Calculated properties

PBEsol run on Si: the Si(001) surface with 6 O added, structure 91d34a finished: total energy change from the initial state = -6.24 eV